Simulation summary

* Rb2LiSbI6 [#225]: r²SCAN theoretical density 4.149 g/cm^3, average nearest-neighbour interatomic distance 3.217 angstrom, cell parameter a 11.93 angstrom, average of the 12 shortest interatomic distances from the Rb site 4.219 angstrom
* CoAg2Al [P3m1], +1.5% uniaxial strain along [11-20]: PW91 net spin moment 0.26 μB per atom